Simulation summary

Q: What does rev-vdW-DF2 give for the band of the O-H stretch of OH bonded to Ru and Si (one mode per cell) at the reacting site after the step O-H* + RuCp2 → O-Ru(C5H5)* + CpH on OH-terminated α-cristobalite SiO2(101) with 4.9 single Si-OH groups per nm² (simulation cell of 1.6 nm²) (remark: the product may have lower forms)?
A: The mean bond distance of the stretching bonds is 0.974 Å.

Task: estimate the rev-vdW-DF2 result for the band of the Si-H stretch of SiH bonded to three Si (one mode per cell) at the reacting site after the step Ge2H6(g) → Ge2H5* + H* (at neighbouring atoms of two dimers in one row (bare Si and bare Si)) on clean Si(001)-2×1 (2.4 nm² cell) (remark: the product may have lower forms).
Answer: mean bond distance of the stretching bonds 1.509 Å

Q: What does r2SCAN+rVV10 give for the band of the C-H stretch of CH3 bonded to N (the 3rd highest in wavenumber of 3 such; 3 modes per cell) at the reacting site after the step N-H* + SiMe2(NMe2)2 → N-SiMe(NMe2)2* + CH4 on β-Si3N4(0001) functionalized with NH2 at 6.0/nm² and NH at 6.0/nm² (simulation cell of 1.5 nm²) (remark: the product may have lower forms)?
A: The mean bond distance of the stretching bonds is 1.104 Å and the bond-parallel Cartesian force constant k_∥ between the two bonded atoms is 26.4 eV/Å².